Simulation summary

Calculations on Si: silicon with 4 H added, structure cccc9d with PBEsol yield a ΔE vs. initial structure of 0.26 eV.